Q: What does DFT-r2SCAN give for DyCuAl (space group P-62m)?
A: The plasma energy ħω_p is 3.76 eV, the root-mean-square Fermi velocity is 4.04 ×10⁵ m/s, the ρ·λ is 15.1 ×10⁻¹⁶ Ω m², the minimum plasma frequency is 3.40 eV, the ωp,max is 4.39 eV and the resistivity–mean free path product along the best axis is 11.7 ×10⁻¹⁶ Ω m².

Q: What does DFT-r2SCAN give for Na4OBr2 (space group I4/mmm)?
A: The Br NQCC (absolute value) is 2.08 MHz and the highest Br NQR frequency is 1.04 MHz.

Q: What does DFT-r2SCAN give for Ni2S (space group C2/c)?
A: The Bader volume averaged over Ni sites is 11.5 Å3 and the Bader volume averaged over S sites is 15.8 Å3.

Task: estimate the r²SCAN+U result for NaTi8O13 (space group P1).
Answer: electron DOS effective mass 6.3 m_0, conduction-band effective DOS at 300 K 3.9e+20 cm⁻³, energy difference from the first conduction band to the next with the same spin 0.08 eV, hole DOS effective mass 21 m_0, effective density of states in the valence band at 300 K 2.5e+21 cm⁻³ and spacing between the uppermost valence band and the next one of like spin 0.11 eV

Task: estimate the r²SCAN+rVV10 result for Al(HPO4)(H2PO4)·H2O (space group P21/c).
Answer: 3p-projected electron count per Al site in the occupied bands 0.8, Al 3p-band center vs. VBM (occupied states) -5.24 eV, 1s-projected electron count per H site in the occupied bands 0.4, H 1s-band center vs. VBM (occupied states) -7.14 eV, 3p-projected electron count per P site in the occupied bands 1.1 and P 3p-band center vs. VBM (occupied states) -5.34 eV

Q: What does DFT-HSE06 give for K2MnBr6 (space group P21/c)?
A: The largest sphere-integrated Mn moment magnitude is 3.56 μ_B.

Task: estimate the r²SCAN+U result for CoPd2F9 (space group C2).
Answer: Bader volume averaged over Co sites 9.7 Å3, Bader volume averaged over Pd sites 11.2 Å3 and Bader volume averaged over F sites 13.1 Å3

Task: estimate the r²SCAN shifted to the HSE06 gap result for K3Li2NbF9 (space group P-3m1).
Answer: refractive index at 589 nm (E ⊥ c) 1.50 and n (E ∥ c, λ = 589 nm) 1.49

Task: estimate the r²SCAN+rVV10 result for C12H18O4 (space group Cc).
Answer: electron DOS effective mass 9.2 m_0, conduction-band effective DOS at 300 K 7e+20 cm⁻³, spacing of the two lowest CBs 0.00 eV, hole DOS effective mass 25 m_0, effective density of states in the valence band at 300 K 3.1e+21 cm⁻³ and valence-band separation Ev1 − Ev2 0.00 eV

Task: estimate the DFT-r2SCAN result for SrNb2O6 (space group Pbam).
Answer: electric field gradient (EFG) Vzz at strontium nuclei 8.08 ×10²¹ V/m², (Vxx − Vyy)/Vzz at the Sr site 0.02, Sr NQCC (absolute value) 59.6 MHz, highest Sr NQR frequency 9.93 MHz, electric field gradient (EFG) Vzz at niobium nuclei -6.64 ×10²¹ V/m² and (Vxx − Vyy)/Vzz at the Nb site 0.28

Q: What does DFT-r2SCAN give for Na2Cu(OH)4 (space group Pna21)?
A: The magnetic moment per atom is 0.1 μB/atom.

Q: What does DFT-r2SCAN give for Co3NiSb12 (space group R-3)?
A: The rigidity modulus is 57.2 GPa, the elastic modulus (E) is 141 GPa, the lateral contraction ratio ν is 0.23, the density ρ is 7.50 g/cc, the bulk modulus is 88.1 GPa and the elastic anisotropy index Aᵁ is 0.16.

Q: What does DFT-r2SCAN give for CaGd2B10O19 (space group C2)?
A: The site-projected magnetic moment of Gd is 6.83 μ_B.

Task: estimate the DFT-r2SCAN result for descloizite (PbZnVO4(OH)).
Answer: enthalpy of formation -1.9 eV/atom

Q: What does r²SCAN+U+rVV10 give for RbVSbI6 (space group P312)?
A: The spacing between the uppermost valence band and the next one of like spin is 0.01 eV.

Q: What does DFT-r2SCAN give for Rb2LiGdF6 (space group Fm-3m)?
A: The Bader volume averaged over Rb sites is 24.0 Å3, the Bader volume averaged over Li sites is 3.2 Å3, the Bader volume averaged over Gd sites is 14.1 Å3 and the Bader volume averaged over F sites is 15.6 Å3.

Q: What does DFT-r2SCAN give for YScSi4CN6 (space group P63mc)?
A: The enthalpy of formation is -1.4 eV/atom.

Q: What does r²SCAN+rVV10 give for K2AgPu2S6 (space group C2/m)?
A: The shortest Ag–S distance is 2.55 Å, the shortest Pu–S distance is 2.65 Å and the shortest K–S distance is 3.13 Å.

Q: What does DFT-r2SCAN give for La2Ni4AlSi3 (space group P-4m2)?
A: The Im ε_inter at ħω = 0.5 eV is 89, the Im ε_inter at ħω = 0.75 eV is 39, the Im ε_inter at ħω = 1 eV is 23, the Im ε_inter at ħω = 1.25 eV is 17, the Im ε_inter at ħω = 1.5 eV is 14 and the Im ε_inter at ħω = 2 eV is 14.

Q: What does DFT-HSE06 give for La4SbSe2S (space group Imma)?
A: The theoretical VBM–CBM gap is 0.0 eV.

Q: What does r²SCAN+U give for Fe10OF19 (space group Amm2)?
A: The magnetic moment per atom is 0.0 μB/atom.

Task: estimate the DFT-r2SCAN result for Y2Ni3 (space group Cmce).
Answer: Im ε_inter at ħω = 3 eV 12 and Im ε_inter at ħω = 5 eV 5.5

Q: What does DFT-r2SCAN give for NaVOF4·H2O (space group Pna21)?
A: The V NQCC (absolute value) is 2.27 MHz and the highest V NQR frequency is 0.483 MHz.

Q: What does DFT-r2SCAN give for Pd12Ga3Sn (space group P4/mmm)?
A: The N(EF) is 0.73 per eV per atom.